First-principles data

r2SCAN+rVV10//rev-vdW-DF2 run on atomic Al adsorbed on Al/Ni-terminated NiAl(110) precovered with 3.2 I per nm², 0.94 nm² cell (remark: the same calculation in rev-vdW-DF2 missed its lab check on clean surfaces) finished: formation energy against Al(s) = 0.21 eV, weakening of adsorption relative to the clean surface (positive if weaker) = -0.06 eV
optB88-vdW//rev-vdW-DF2 run on CCHCH2CO adsorbed on Ru(0001) (remark: the same calculation in rev-vdW-DF2 missed its lab check) finished: ΔEf (vs. CH4(g), H2O(g), H2(g)) = 3.48 eV